{"compound": "ZrAuCu4", "space_group": "#216", "method": "SevenNet-0 (machine-learned potential)", "E_f [eV/atom]": -0.3}
{"compound": "melilite-type Ba2FeGe2O7", "system": "neutral vacant O site (Va_O) (next to 1 Ge), 48-atom supercell", "method": "DFT (r2SCAN)", "avg. 1NN radial relaxation around the defect (+ outward, − inward) [Å]": -0.198, "largest displacement magnitude among host-lattice atoms [Å]": 0.203}
{"compound": "WMo2Cr", "space_group": "P4mm", "method": "hybrid DFT (HSE06)", "calculated band gap E_g [eV]": 0.0}
{"compound": "TaWSSe3", "space_group": "#164", "system": "I-for-Se substitution (I_Se) (site 2 of 3), 1 out of 18", "method": "optB86b-vdW", "mean density of states in a window of roughly ±0.4 eV centred on E_F [states/eV per atom]": 0.332}